{"formula": "(101)-oriented alpha-cristobalite SiO2 with 4.9 Q3 Si-OH surface sites per nm²", "case": "band of the O-H stretch of weakly hydrogen-bonded OH bonded to Si (one mode per cell) at the reacting site before the step O-H* + RuCp2 → O-Ru(C5H5)* + CpH, 1.6 nm² cell", "xc": "DFT-PBEsol", "remark": "not checked against measurements", "IR intensity per cell with the field normal to the surface [km/mol]": 15}